DFT results

When tetragonal TiMoCu (#129) is calculated with rev-vdW-DF2 (remark: doubtful: it includes the strain energy of another functional's geometry), the E_form is -0.17 eV/atom.

When LiPdCu6 (P4/mmm) (1 + 1 superlattice) is calculated with MACE-MPA-0 (machine-learned potential), the E_form is -0.07 eV/atom.

We ran PET-OMat-S+D3(BJ) (machine-learned potential) on an atomically thin sheet of silicon phosphide (SiP) and found that its E_form is -0.07 eV/atom.

We ran PET-OMat-S (machine-learned potential) on hexagonal LuNi2Sb (#194) and found that its E_form is -0.59 eV/atom.

We ran HSE06 on rhombohedral TaWRu4In2 (#166) ((1,1) superlattice) and found that its E_form is -0.26 eV/atom.

Measurements on NbS2 (phase not stated) find a formation enthalpy of -356 kJ/mol (298.15 K). When 2H-niobium disulphide (#194) is calculated with LDA (remark: doubtful: it includes the strain energy of another functional's geometry), the E_form is -1.19 eV/atom.

We ran HSE06 on orthorhombic TaRuCoPt (#47) (remark: doubtful: it includes the strain energy of another functional's geometry) and found that its E_form is -0.39 eV/atom.

When tetragonal rubidium tetrachloromanganate(II) (Rb2MnCl4) (#139) is calculated with r2SCAN (remark: not the ground state), the E_form is -2.02 eV/atom.

When tetragonal TaNbPd (#127) ((1,1) superlattice) is calculated with r2SCAN, the E_form is -0.09 eV/atom.

We ran LDA on rhombohedral Sc4Os3Ru3Co2 (#166) ((1,1) superlattice) (remark: doubtful: it includes the strain energy of another functional's geometry) and found that its E_form is -0.36 eV/atom.

We ran OFR2 on tetragonal Sc2NiPd (#123) ((3,3) superlattice) (remark: doubtful: it includes the strain energy of another functional's geometry) and found that its E_form is -0.68 eV/atom.

When rhombohedral LaCuO3 is calculated with r2SCAN (remark: doubtful: it includes the strain energy of another functional's geometry), the E_form is -2.29 eV/atom.